Calculated properties

| Crystal | Space group | Case | Functional | Remark | Result |
|---|---|---|---|---|---|
| SnAsS3 | C2/m | - | B3PW91 | doubtful | extinction coefficient at 589 nm 0.000; refractive index n (λ = 193 nm) 1.752 |
| O7SrTi3 | No. 11 | - | GGA-PBEsol | - | effective mass of electrons 1.59 m_0 |
| AsBi2Ru6SbTi4 | No. 8 | -3% biaxial strain in the (001) plane | B3LYP | doubtful | calculated bandgap energy 0.90 eV |
| SSb4Te2 | No. 166 | - | DFT-LDA | - | E_f -0.17 eV per atom |
| AgTeO3 | C2/m | - | r2SCAN+D3(BJ) | - | average distance from the Te site to its 3 nearest neighbors 1.883 Å |
| NbO8ScTaY | No. 3 | - | GGA-PBEsol | - | atomic volume 12.0 A^3/atom |
| Cs2La2Se3Te | No. 156 | +2% biaxial strain in the (11-20) plane | GW (G0W0 from HSE06) | - | calculated lowest direct bandgap 3.295 eV |
| MnO6RaTe | No. 149 | at 6 GPa | HSE | - | atomic volume 14.3 A^3/atom |